Calculated properties

Cd6S3Se2Te (Cm) by PET-MAD-S 1.6+D3(BJ) (machine-learned potential) -> mean atomic volume 27.5 Å³/atom
WMoS4 (No. 187) by PBE+D3(BJ) -> electron effective mass 0.56 mₑ
rutile-type VF2 by DFT-LDA -> magnetization M 1.00 μ_B/atom
NdS (No. 225) by DFT (PBE) -> elastic constant C12 17.49 GPa, elastic constant C44 23.01 GPa, highest spin magnetic moment among all atomic sites 3.204 μB, ν (Hill average) 0.264, longitudinal sound speed in the polycrystalline material 4.421 km s⁻¹, transverse elastic wave velocity in the polycrystal 2.503 km s⁻¹
Mo6Al7 (No. 166), uniaxial strain ∥ [11-20]: -0.8% by SevenNet-0 (machine-learned potential) -> mean atomic volume 15.2 Å³/atom
MgIn2HfO6 (No. 164), uniaxial strain ∥ [11-20]: +1.5% by r2SCAN meta-GGA -> lattice constant a 3.480 angstrom, unit-cell edge length c 12.01 angstrom, theoretical density 6.895 g/cm3, mean nearest-neighbour distance 2.084 angstrom, shortest Mg–neighbor distance in the first coordination shell 2.216 angstrom, largest Mg–ligand distance in the first coordination shell 2.265 angstrom
MnFe2CoNi8 (P4/mmm) by DFT (PBE) -> E_f -0.08 eV per atom
Ga6N5As (No. 155), at p = 4.5 GPa by rev-vdW-DF2 -> mean atomic volume 13.9 Å³/atom